First-principles data

The band of the C-C stretch of CH3 bonded to C (mixed with the skeletal bend at C bonded to three C and Hf; 2 modes per cell) at the reacting site after the step O-H* + Hf(MeCp)2Me(OMe) → O-Hf(MeCp)2Me* + MeOH on α-cristobalite SiO2(101) slab bearing 4.9 single silanols (≡Si-OH) per square nanometer of surface (lateral cell size 1.6 nm²) was studied in rev-vdW-DF2 (remark: the product may have lower forms), where its average interatomic distance in the bonds that stretch equals 1.501 Å.
Within HSE06-D3(BJ), the band of the Si-Cl stretch of Cl bonded to Si (one mode per cell) at the reacting site after the step N-H* + SiMe3Cl → N-SiMe2Cl* + CH4 on β-Si3N4(0001) with 6.0 NH2 and 6.0 NH per nm² (1.5 nm² cell) (remark: the product may have lower forms) is found to have an average interatomic distance in the bonds that stretch of 2.101 Å.